First-principles data

Task: estimate the r2SCAN+rVV10 result for Co substitution at W paired with a neighbouring H adatom, free-standing 2D 2H-WSe2 (remark: a lower bound, as the guest's own compounds aren't counted; not checked against measurements).
Answer: E^f[X⁰] in the W-rich limit, with μ(Co) from hcp Co and μ(H) from H2(g) 3.03 eV and E^f[X⁰] in the Se-rich limit, with μ(Co) from hcp Co and μ(H) from H2(g) 1.41 eV

Task: estimate the r2SCAN+rVV10 result for Ta_S in free-standing monolayer 2H-WS2 (remark: a lower bound, as the guest's own compounds aren't counted; not checked against measurements).
Answer: E_f (q = 0, W-rich, μ_Ta = μ(bcc Ta)) 4.17 eV and E_f (q = 0, S-rich, μ_Ta = μ(bcc Ta)) 5.44 eV